Computed values

r²SCAN on r²SCAN+rVV10 geometries gives a C atom (in C5H2F6O2; bonded to O and 2 C) of reacted hexafluoroacetylacetone (enol) (inserted into a surface Si-Si bond) on Si(100)-(2×1):F with F–Si–Si–F dimers (θ = 0.85 nm⁻²) (remark: other products may be lower) an atoms-in-molecules (AIM) charge on C in the ground state of 0.54 e, a q_Bader(C) with the core hole (hole charge included) of -0.49 e and an increase in the adsorbate's Bader electron population with the core hole (an overestimate of the charge transfer) of 0.21.
DFT (r2SCAN) gives B on Si's site next to Ga on Si's site in 4H-SiC in P63mc (4H polytype, charge 0, on the Si site with 4 C at 1.89 to 1.90 Å) a Bader partial charge q on one carbon atom lying 6.3 Å from the defect center of -2.73 e.
r²SCAN on r²SCAN+rVV10 geometries predicts that a C atom (bonded to 2 H and 2 C; 2.7 Å above the adsorbate-free surface's top heavy atom) of intact adsorbed Ru(EtCp)2 on bare, distorted (100) surface of cubic TaN (θ = 0.65 nm⁻²) (remark: the thin slab distorts; the surface is metastable, as it has a lower form; a lower magnetic state wasn't used; partly dissociated, with a bond stretched by over 18%; a bond of the surface opens) has an atoms-in-molecules (AIM) charge on C in the ground state of 0.11 e, a q_Bader(C) with the core hole (hole charge included) of -1.06 e and an increase in the adsorbate's Bader electron population with the core hole (an overestimate of the charge transfer) of 0.61.
r²SCAN on r²SCAN+rVV10 geometries gives a C atom (in CH3Al; bonded to 3 H and Al) of reacted AlMe3 (split into CH3Al (on Ga and N) and 2 × CH3 (on Ga)) on bare GaN(10-10) (coverage 1.01 per nm²) (remark: other products may be lower) an atoms-in-molecules (AIM) charge on C in the ground state of -0.76 e, a q_Bader(C) with the core hole (hole charge included) of -1.41 e and an increase in the adsorbate's Bader electron population with the core hole (an overestimate of the charge transfer) of 0.20.
r²SCAN on r²SCAN+rVV10 geometries gives a C atom (bonded to 3 H and O; C-O 1.48 Å) of intact adsorbed SiPh(OMe)3 on dried non-crystalline SiO2 with strained, surface-exposed Si and free OH at an areal density of 1.4 nm⁻² (θ = 0.69 nm⁻²) (remark: one small patch, and a learned potential made the glass; the surface is metastable, as it has a lower form; at best metastable, as a reacted form is lower) an atoms-in-molecules (AIM) charge on C in the ground state of 0.37 e, a q_Bader(C) with the core hole (hole charge included) of -0.61 e and an increase in the adsorbate's Bader electron population with the core hole (an overestimate of the charge transfer) of 0.09.
r²SCAN on r²SCAN+rVV10 geometries predicts that a C atom (bonded to N and 3 C) of intact adsorbed tBuNH2 on hydroxylated monoclinic HfO2(-111), with 2.3 terminal OH and 2.3 bridging OH per nm² (coverage 0.76 per nm²) has an atoms-in-molecules (AIM) charge on C in the ground state of 0.38 e, a q_Bader(C) with the core hole (hole charge included) of -0.72 e and an increase in the adsorbate's Bader electron population with the core hole (an overestimate of the charge transfer) of 0.12.
r²SCAN on r²SCAN+rVV10 geometries predicts that a C atom (in C2H3O2; bonded to 3 H and C) of reacted acetic acid (split into C2H3O2 (on Y) and H (on O)) on fluorinated bixbyite Y2O3(111) with a bridging fluorine density of 3.1 × 10¹⁴ cm⁻² (θ = 0.52 nm⁻²) (remark: other products may be lower) has an atoms-in-molecules (AIM) charge on C in the ground state of -0.02 e, a q_Bader(C) with the core hole (hole charge included) of -1.10 e and an increase in the adsorbate's Bader electron population with the core hole (an overestimate of the charge transfer) of 0.10.
r²SCAN on r²SCAN+rVV10 geometries predicts that a C atom (bonded to H and 2 C; one of 2 alike) of intact adsorbed thiophene on bare (101) surface of anatase TiO2 (θ = 0.86 nm⁻²) has an atoms-in-molecules (AIM) charge on C in the ground state of 0.10 e, a q_Bader(C) with the core hole (hole charge included) of -1.20 e and an increase in the adsorbate's Bader electron population with the core hole (an overestimate of the charge transfer) of 0.11.